[revTPSS] Mg2Sc2Pd (space group I4/mmm) (remark: doubtful: the average over energy may be far from the value at the Fermi level itself, and can even change the other way): density of states N(E) averaged over approximately E_F ± 0.4 eV = 0.794 states/eV per atom
[HSEsol] tetragonal Ca2TaPt3Ge4 (space group P-4m2, #115), V_Pt× (5-fold site), 30-atom cell: density of states N(E) averaged over approximately E_F ± 0.4 eV = 0.320 states/eV per atom
[HSEsol] VPt12Pd3 (space group P4/mmm): density of states N(E) averaged over approximately E_F ± 0.4 eV = 0.935 states/eV per atom
[DFT (PBEsol)] TaNb4W5 (space group P4/mmm), neutral W vacancy (site 1 of 3), 40-atom cell: density of states N(E) averaged over approximately E_F ± 0.4 eV = 0.753 states/eV per atom
[DFT (PBEsol)] NaCl-type HfC, Ag_Hf, 1 in 16: density of states N(E) averaged over approximately E_F ± 0.4 eV = 0.206 states/eV per atom
[r2SCAN meta-GGA] Ag3Cu2Pt2 (space group Fmmm): density of states N(E) averaged over approximately E_F ± 0.4 eV = 0.373 states/eV per atom, mixing enthalpy with respect to I4/mmm Ag3Cu4 and I4/mmm Ag3Pt4 = -91.98 meV atom⁻¹
[r2SCAN meta-GGA] La3Y2ScTe6 (space group C2/m), neutral Te vacancy (next to 3 La, 1 Sc and 2 Y), 36-atom cell: density of states N(E) averaged over approximately E_F ± 0.4 eV = 0.699 states/eV per atom
[HSE06 hybrid DFT] PdNb2Te6, 2D slab: density of states N(E) averaged over approximately E_F ± 0.4 eV = 0.220 states/eV per atom
[DFT-LDA] tetragonal Ca2AlO4 (space group I4/mmm, #139): density of states N(E) averaged over approximately E_F ± 0.4 eV = 0.737 states/eV per atom
[r2SCAN meta-GGA] LaRhAl11 (space group P-1), neutral Al vacancy (next to 9 Al, 2 La and 1 Rh), 26-atom cell: density of states N(E) averaged over approximately E_F ± 0.4 eV = 0.385 states/eV per atom
[r2SCAN meta-GGA] Nb2PtSi2 (space group C2/m), neutral Si vacancy (next to 7 Nb, 1 Pt and 1 Si), 30-atom cell: density of states N(E) averaged over approximately E_F ± 0.4 eV = 0.446 states/eV per atom
[HSE06 hybrid DFT] tetragonal TaCo2Al5 (space group I4/mmm, #139), V_Ta×, 40-atom cell: density of states N(E) averaged over approximately E_F ± 0.4 eV = 0.178 states/eV per atom
[r2SCAN meta-GGA] orthorhombic CrAu5 (space group Cmmm, #65), Mo_Cr, 1 in 4: density of states N(E) averaged over approximately E_F ± 0.4 eV = 0.359 states/eV per atom, spin polarization ratio near the Fermi energy = -2.54 %, cell spin magnetic moment = 0.681 Bohr magnetons, highest spin moment of any atom = 3.998 Bohr magnetons
[BEEF-vdW] tetragonal CoAgCu6 (space group P4/mmm, #123), Co_Ag×, 32-atom cell: density of states N(E) averaged over approximately E_F ± 0.4 eV = 0.773 states/eV per atom, spin polarization ratio near the Fermi energy = -60.13 %, cell spin magnetic moment = 5.717 Bohr magnetons, highest spin moment of any atom = 1.407 Bohr magnetons
[DFT (PBEsol)] monoclinic Sc5SbSe4 (space group C2/m, #12), Te_Se (site 1 of 2), 1 in 12: density of states N(E) averaged over approximately E_F ± 0.4 eV = 0.552 states/eV per atom
[r2SCAN meta-GGA] monoclinic Ta16AgAu (space group C2/m, #12): density of states N(E) averaged over approximately E_F ± 0.4 eV = 0.815 states/eV per atom, mixing enthalpy with respect to I4/mmm Ta8Au and I4/mmm Ta8Ag = -1.743 meV atom⁻¹
[HSE06 hybrid DFT] tetragonal YPd4Ga8 (space group I4/mmm, #139), Sn_Ga (14-fold site), 3.12% Sn: density of states N(E) averaged over approximately E_F ± 0.4 eV = 0.274 states/eV per atom
[r2SCAN meta-GGA] hexagonal Ba3Ga5 (space group P6_3/mmc, #194): density of states N(E) averaged over approximately E_F ± 0.4 eV = 0.407 states/eV per atom
[TM] rhombohedral Mg2In3 (space group R-3m, #166): density of states N(E) averaged over approximately E_F ± 0.4 eV = 0.371 states/eV per atom
[HSE12] rhombohedral YPt4GaAl2 (space group R-3m, #166): density of states N(E) averaged over approximately E_F ± 0.4 eV = 0.191 states/eV per atom
[DFT (PBEsol)] tetragonal MoPt7 (space group I4/mmm, #139): density of states N(E) averaged over approximately E_F ± 0.4 eV = 1.117 states/eV per atom
[DFT (PBEsol)] hexagonal ScV3B8 (space group P6/mmm, #191), neutral vanadium on the Sc site, 48-atom cell: density of states N(E) averaged over approximately E_F ± 0.4 eV = 0.354 states/eV per atom
[r²SCAN+D3(BJ)] rhombohedral CuInO3 (space group R3m, #160), Cl_O (site 3 of 3), 1 in 21: density of states N(E) averaged over approximately E_F ± 0.4 eV = 0.401 states/eV per atom
[r2SCAN meta-GGA] tetragonal V2MoCr (space group P4/mmm, #123), v_V×, 32-atom cell: density of states N(E) averaged over approximately E_F ± 0.4 eV = 0.898 states/eV per atom